First-principles data

We ran HSE06 on a pair made of F at an interstitial site and Cl substituting for O (F_i–Cl_O) in monoclinic ZrO2 (charge +1, spin 1/2, on the O site with 3 Zr at a mean 2.09 Å, about C1 symmetry, nucleus: Zr with 7 O at 2.04 to 2.36 Å and 1 Cl at 2.92 Å, 2.18 Å from the atom with the most spin) (remark: this charge is never the stable one; the isotropic part is numerically unsure by about 3 MHz; the isotropic part lacks core polarization) and found that its ⁹¹Zr isotropic hyperfine coupling constant is 7.79 MHz. We ran r2SCAN on HSE06 geometries on a pair made of Ta substituting for Hf and F substituting for O (Ta_Hf–F_O) in ordered Hf0.5Zr0.5O2 [Pc, monoclinic] (polar orthorhombic phase, Hf and Zr in alternate (001) planes, charge -1, spin 1/2, on the O site with 2 Hf and 2 Zr at a mean 2.19 Å, about C1 symmetry, nucleus: Zr with 7 O at 2.04 to 2.31 Å, 3.17 Å from the atom with the most spin) (remark: hardly checked against measurements for such a metal; this charge is never the stable one; the isotropic part is numerically unsure by about 3 MHz; the isotropic part lacks core polarization; in a test radical the isotropic part was over 25% off the all-electron value) and found that its ⁹¹Zr isotropic hyperfine coupling constant is 17.1 MHz.